Calculated properties

| Crystal | Symmetry | System | Theory | Mean lattice thermal conductivity at 300 K by the Boltzmann equation in a learned potential [W/(m K)] | Lattice thermal conductivity in its best direction at 300 K by the Boltzmann equation in a learned potential [W/(m K)] | Lattice thermal conductivity in its worst direction at 300 K by the Boltzmann equation in a learned potential [W/(m K)] | Ratio of the best direction's lattice thermal conductivity to the worst's at 300 K by the Boltzmann equation in a learned potential | Mean lattice thermal conductivity with one isotope of each element at 300 K by the Boltzmann equation in a learned potential [W/(m K)] | Mean width of the phonons, as a share of their frequency, at 300 K by the Boltzmann equation in a learned potential [%] |
|---|---|---|---|---|---|---|---|---|---|
| Na2Th3As2O4 | I4/mmm | temperature: 300 | Boltzmann equation in PET-MAD, on a structure that the potential relaxed and DFT didn't | 6.41 | 8.11 | 2.99 | 2.71 | 6.41 | 1.6 |
| PdPt3S4 | Pmmm | temperature: 300 | Boltzmann equation in PET-MAD, on a structure that the potential relaxed and DFT didn't | 41.74 | 50.40 | 28.75 | 1.75 | 43.78 | 0.3 |